DFT results

| compound | functional | remark | reaction enthalpy at 298 K [kJ/mol] |
|---|---|---|---|
| gas-phase reaction Ru(CH3)Cp(CO)2 → Ru(CH3)(CO)2 + Cp | ωB97M(2)//PBE0-D3(BJ) | not checked against measurements; far from the other functionals | 466.7 |
| gas-phase reaction Si2Cl6 + HF → SiFCl3 + SiHCl3 | ωB97M(2)//PBE0-D3(BJ) | not checked against measurements | -143.9 |